A (001) slab of tetragonal ZrVGe (I4/mmm, No. 139) (film thickness 14.4 Å) was studied in PBEsol, where its density of electronic states g(E) within roughly 0.2 eV on either side of the Fermi level equals 0.668 states/eV per atom.

A (110) slab of monoclinic Pd8AuIn2 (C2/m, No. 12) (film thickness 7.7 Å) was studied in HISS, where its density of electronic states g(E) within roughly 0.2 eV on either side of the Fermi level equals 0.270 states/eV per atom.

A (110) slab of monoclinic V3WCr (C2/m, No. 12) (film thickness 8.7 Å) was studied in HISS, where its density of electronic states g(E) within roughly 0.2 eV on either side of the Fermi level equals 0.603 states/eV per atom.

A (100) slab of orthorhombic PdAg3 (Pmmn, No. 59) (film thickness 11.6 Å) was studied in BLYP, where its density of electronic states g(E) within roughly 0.2 eV on either side of the Fermi level equals 0.276 states/eV per atom.